formula & space group & system & functional & result & experiment \\
\hline
V$_{3}$Te$_{3}$I & P3m1, No. 156 & - & r²SCAN+D4 & formation energy -0.6 eV per atom & - \\
HfSn3O8 & P2 & - & r²SCAN+rVV10 & magnetic moment 0.0 μB per atom & - \\
SiP & C2/m, No. 12 & - & DFT-HSE06 & formation energy -0.2 eV per atom & SiP (Cmc21): formation enthalpy -0.321 eV/atom (298 K, relative to white phosphorus) \\
Ir$_{3}$Si$_{4}$ & Pnma, No. 62 & (201) slab & DFT-r2SCAN & surface energy 1.8 J/m² & - \\